Calculated properties

adsorbate-free Si(001)-(2×1) strained biaxially by −1.5% in the surface plane, reaction SiH3CH3(g) → SiH2CH3* + H* (dissociative adsorption) at the two atoms of one dimer (bare Si and bare Si), 2.29 nm² cell
functional: transition-state theory on rev-vdW-DF2//r2SCAN+rVV10
remark: r2SCAN+rVV10 missed its lab check on barriers
log k (base 10, s⁻¹) referenced to the adsorbed state, T = 800 °C: 10.4
log k (base 10, s⁻¹) referenced to the adsorbed state, T = 1000 °C: 10.7